DFT results

compound & symmetry & case & theory & remark & result \\
\hline
SiO$_2$ on Si(110) & - & Si dangling bond (backed by three Si, a centre of the Pb family) near the interface, d$_{int}$ = 0.8 Å (in Si, from interface #2) & HISS & one site in one model; one charge is only metastable; the same calculation in HSE06 failed its lab check & (0/-1) charge transition level above the Si VBM 1.47 eV \\
Gd:HfO$_2$ in the non-polar Pbcn phase, with Gd on 6.25% of cation sites and compensating V_O on 1.56% of O sites & - & zero stress, one Hf$_{30}$Gd$_2$O$_{63}$ special quasirandom structure (SQS) & r²SCAN+rVV10 & - & effective coordination of Gd atoms 5.7; mean bond length around Gd 2.276 Å; effective coordination of Hf atoms 5.7; mean bond length around Hf 2.078 Å; effective coordination of O atoms 2.9; mean bond length around O 2.085 Å \\
amorphous InGaZnO$_4$ & - & Ga atom (bonded to 4 O; 3.03 Å from the defect) at interstitial H (charge -1; as H on metal; nearest metals In at 1.8 Å, In at 2.0 Å, Ga at 3.0 Å, Ga at 3.0 Å and In at 3.1 Å) & DFT-r2SCAN & not checked against measurements; a learned potential made the glass; usually not the lowest form at this charge; includes a lasting rearrangement of the glass; without the cell's charged background, about 0.2 eV higher per unit of positive charge; with the core hole its sign may differ & initial-state chemical shift of the Ga 1s binding energy from its mean in the defect-free film -0.37 eV; initial-state gallium 1s core-electron binding energy minus that of the same atom without the defect -0.19 eV \\
a shorted capacitor of tetragonal (P4mm) KNbO3 (001) between Pd(001) electrodes & - & 17 cation planes thick, ending in KO, fcc Pd strained to fit the film, abrupt single-domain model & TASK on r²SCAN+rVV10 geometries & the same calculation in r2SCAN+rVV10 missed its lab check; includes any change in the interface's bonding & change in electron Schottky barrier height on polarization reversal (P away from minus toward the electrode) 0.86 eV \\
amorphous SiO2 with 4.1 F per nm² & - & reaction Si* + F* + H2(g) → SiH* + HF(g) at a top Si atom (originally bonded to 3 O and 1 F), 1.45 nm² cell & r²SCAN+rVV10 & not checked against measurements; one patch of a glass that a learned potential made & reaction energy of the ligand's uptake 1.46 eV \\
amorphous TiO$_2$ film surface with an areal OH density of 4.1/nm² & - & reaction O-H* + MoO2Cl2 → O-MoO2Cl* + HCl at a full inhibitor layer of aniline (bound by aniline + OH* → C6H6N* + H2O; 2.7 per nm²), slab cell with a surface area of 1.46 nm² & rev-vdW-DF2//r²SCAN+rVV10 & not checked against measurements; one patch of a glass that a learned potential made & transition-state level, with the zero of energy at the separated reactants -0.75 eV; ΔE‡ (from the adsorbed state) 0.44 eV; TS energy on the inhibited surface relative to that on the uninhibited surface, each at its best site -0.13 eV; ΔE$_{rxn}$ (separated reactants → adsorbed products) -0.85 eV; reaction energy between isolated reactants and isolated products -0.37 eV \\
amorphous gallium-zinc oxide (1:5 Ga:Zn) & - & O atom (bonded to 3 Zn; 2.60 Å from the defect) at interstitial H (charge -1; as H on metal; nearest metals Zn at 1.6 Å, Zn at 1.8 Å, Zn at 2.6 Å, Ga at 2.9 Å and Zn at 3.2 Å) & LAK on r²SCAN geometries & such values missed their lab check; a learned potential made the glass; usually not the lowest form at this charge & oxygen-17 quadrupolar coupling C_Q 3.97 MHz \\
Rh & Fm$\bar{3}$m & substitutional Ge dopant (GeRh) & DFT-r2SCAN & the same calculation in PBEsol missed its lab check & defect relaxation volume 0.3 Å3; rate of change of formation energy with (111) in-plane biaxial tensile strain -8 meV/%; strain coefficient of the formation energy for uniaxial stress along [100], tension positive -2 meV/% \\
reaction [NbO(C$_2$H$_3$O$_2$)(OH)$_2$(H$_2$O)] + H$_2$O ⇌ [NbO(C$_2$H$_3$O$_2$)(OH)$_3$(H$_2$O)]⁻ + H⁺ in aqueous solution & - & ligand, in any protonation state: acetate & r²SCAN-D4/SMD//B3LYP-D4 with 12 explicit outer waters & the same calculation in ωB97M-V/SMD missed its lab check; the method's mean absolute error on like measurements is 2.6 log units & pKa (25 °C) 1.2 \\
gaseous RuHF3 & - & name: trifluorohydridoruthenium & ωB97X-D3(BJ) & a ground state's spin is unsure & Ru–H interatomic distance 1.512 Å; centre-to-ligand Ru–F distance 1.810 Å; angle F-Ru-F 119 °; F-Ru-H bond angle 96 ° \\
a 5-layer stack of BN in Ab Ca Ab Bc Cb stacking & - & sites lettered from the bottom, anions in capitals & HSE06 on r²SCAN+rVV10 geometries & not checked against measurements & VB maximum position w.r.t. the vacuum above the slab (at 0.95 of the Γ→K segment) -6.432 eV; layer-resolved VBM weight (layer 1, numbered bottom to top) 16 %; layer-resolved VBM weight (layer 2, numbered bottom to top) 76 %; layer-resolved VBM weight (layer 3, numbered bottom to top) 8 %; layer-resolved VBM weight (layer 4, numbered bottom to top) 0.00 %; layer-resolved VBM weight (layer 5, numbered bottom to top) 0.00 % \\
diamond (C) & - & P in an interstitial position (P$_\text{i}$), each chemical potential set to the energy per atom of the pure element & DFT-HSE06 & a lower state may be missing; not checked against measurements & formation energy for E$_F$ in the middle of the band gap 14.79 eV; lowest-formation-energy charge state at midgap 0.00 e; formation energy (charge +1, Fermi level at VBM) 13.21 eV; formation energy (charge 0, Fermi level at VBM) 14.79 eV; formation energy (charge -1, Fermi level at VBM) 18.90 eV \\
diamond cubic Si & - & substitutional Ge dopant complexed with a substitutional Zn dopant (GeSi–ZnSi), charge -2, atom: Si with 1 Zn at 2.33 Å and 3 Si at 2.34 Å, 2.3 Å from the defect & HSE06 ΔSCF on r²SCAN geometries & such values missed their lab check; one k-point can split like atoms by about 0.3 eV; the frozen core may make Si's shifts 10 to 20% too large & Si 2p binding energy shift with respect to the pristine bulk -1.32 eV \\
Ru(0001) (clean surface) & - & trichloro(cyclopentadienyl)hafnium adsorbed on a full inhibitor layer of bis(dimethylamino)dimethylsilane (bound by SiMe2(NMe2)2 → SiC6H17N2* + ½ H2; 1.9 per nm²), less one molecule per cell,, slab cell with a surface area of 1.57 nm² & r²SCAN+rVV10 & - & shortest chlorine–ruthenium distance, from the molecule to the surface 2.43 Å; shortest hafnium–ruthenium distance, from the molecule to the surface 2.62 Å; vertical distance of the precursor's Hf above the undisturbed layer's highest heavy atom -2.4 Å; Bader net charge of the adsorbate -0.48 e \\
wurtzite AlN & - & Fe dopant on an Al site (FeAl), neutral charge state, spin moment 5 μ$_B$, defect density 1×10²⁰ cm⁻³, orientationally averaged & HSE06 (partly with r²SCAN force constants) + T-matrix and Boltzmann transport & the same calculation in r2SCAN missed its lab check; leaves out scattering by the defect's spin or reorientation & LTC at 300 K with the defect modelled solely by its mass difference ΔM 227 W m⁻¹ K⁻¹; lattice thermal conductivity at 300 K with defect scattering from force-constant changes only 299 W m⁻¹ K⁻¹ \\
gas-phase reaction CH2ICHO → CH2CHO + I & - & - & optB88-vdW//PBE0-D3(BJ) & - & reaction enthalpy at 298 K 190.7 kJ mol⁻¹ \\